DFT results

crystal & space group & method & calculated VBM–CBM gap [eV] \\
\hline
FeCoSi & P3m1 & HSE06 & 0.00 \\